{"formula": "bare Cu(111)", "case": "surface Cu atom (bonded to 9 Cu, and to O of the adsorbate; 0.1 Å above the adsorbate-free surface's top heavy atom) beside intact adsorbed EtCOOH, coverage 1.14 per nm²", "xc": "r2SCAN+rVV10", "smallest bonded Cu–Cu distance [angstrom]": 2.53, "longest Cu–Cu bond length [angstrom]": 2.57, "copper–oxygen bond distance to the adsorbate [angstrom]": 2.06}